DFT results

formula, case, method, remark, E(+1/0) − E_V in terms of the 4H-SiC valence band edge [eV]
interstitially incorporated C close to where the SiO₂ film meets the 4H-SiC(11̄00) substrate, "in amorphous SiO₂, 5.1 Å from interface 2, coordinated by 1 O and 1 Si in charge state +2 and by 1 O and 2 Si in charge state -2", TASK, one site in one model; a metastable level in HSE06; includes a wider rearrangement of the stack; the same calculation in HSE06 missed its lab check, 0.74